{"formula": "tetragonal O5Pd2Y2", "sg": "No. 84", "xc": "r2SCAN", "net spin moment [Bohr magnetons per atom]": 0.00}
{"formula": "HgAl2Sb2Te", "sg": "Imm2", "xc": "r2SCAN", "net spin moment [Bohr magnetons per atom]": 0.00}
{"formula": "MgCrVF6", "sg": "Pmn21", "xc": "r2SCAN", "net spin moment [Bohr magnetons per atom]": 0.00}
{"formula": "cubic LiLuSi", "sg": "No. 216", "xc": "r2SCAN", "net spin moment [Bohr magnetons per atom]": 0.00}
{"formula": "tetragonal Ba5Nb3O13Zr", "sg": "No. 107", "xc": "r2SCAN", "net spin moment [Bohr magnetons per atom]": 0.00}
{"formula": "triclinic Cs4Hf3O9", "sg": "No. 2", "xc": "r2SCAN", "net spin moment [Bohr magnetons per atom]": 0.00}
{"formula": "tetragonal ordered Sn0.125Ge0.375Si0.5", "sg": "No. 121", "xc": "HSE06", "net spin moment [Bohr magnetons per atom]": 0.00}
{"formula": "orthorhombic AlS", "sg": "No. 62", "xc": "r2SCAN", "net spin moment [Bohr magnetons per atom]": 0.00}